Calculated properties

| crystal | symmetry | case | method | remark | heat of formation [eV per atom] | experiment |
|---|---|---|---|---|---|---|
| CaWO4 (calcium tungstate) | #13 | - | DFT (r2SCAN) | - | -2.85 | CaWO4 (tetragonal, I41/a): formation enthalpy = -1641 kJ/mol |
| NbVO5 | P4/nmm | - | hybrid DFT (HSE06) | - | -2.64 | - |
| Ag2MnSnBr6 | R-3 | - | PET-OMat-S (machine-learned potential) | - | -0.72 | - |
| TaNb3Ni8Cu4 | Fmm2 | - | PET-OMat-S (machine-learned potential) | - | -0.18 | - |
| Y3Sc2Sb3 | #193 | - | DFT (PBEsol) | - | -1.01 | - |
| KNaAuAsO4 | #82 | - | DFT (r2SCAN) | - | -1.37 | - |
| Mg2Cd4S2TeSe3 | #5 | - | PET-OMat-S (machine-learned potential) | - | -0.67 | - |
| MgCu4Bi | F-43m | - | DFT (LDA) | - | 0.01 | - |
| ScPt3Al2 | #194 | - | hybrid DFT (HSE06) | doubtful: it includes the strain energy of another functional's geometry | -1.36 | - |
| PtNiCu3 | #44 | - | SevenNet-0 (machine-learned potential) | - | -0.07 | - |
| GaS2 | #2 | atomically thin sheet, layer number N = 1 | PET-OMAD-S+D3(BJ) (machine-learned potential) | - | -0.45 | - |
| ZrMoO4 | #65 | - | DFT (r2SCAN) | - | -2.79 | - |
| Ti4RuPd | #123 | - | DFT (PBEsol) | - | -0.49 | - |
| MgNb2Rh3 | #123 | - | hybrid DFT (HSE06) | doubtful: it includes the strain energy of another functional's geometry | -0.59 | - |
| WPt5 | #155 | - | DFT (PBEsol) | - | -0.18 | - |
| Ba2Mg2ScBi4 | #12 | - | DFT (LDA) | doubtful: it includes the strain energy of another functional's geometry | -0.76 | - |
| Au2Ag7 | #189 | - | r2SCAN+SOC | doubtful: it includes the strain energy of another functional's geometry | -0.02 | - |
| Sc8C2BiPb3 | #38 | - | PET-OMat-S (machine-learned potential) | - | -0.66 | - |
| Ti10Ga6N | #162 | - | r2SCAN+SOC | doubtful: it includes the strain energy of another functional's geometry | -0.71 | - |
| Y3ScO6 | R-3 | - | AM05 | doubtful: it includes the strain energy of another functional's geometry | -3.56 | - |
| ScInS2 | #166 | - | PET-OMAD-S (machine-learned potential) | - | -1.35 | - |
| Fe4Rh5Zn | #123 | - | DFT (r2SCAN) | - | -0.31 | - |
| CaMg5Ag2 | #71 | - | MACE-MPA-0 (machine-learned potential) | - | -0.16 | - |
| LaCoC | #14 | - | SevenNet-0 (machine-learned potential) | - | -0.27 | - |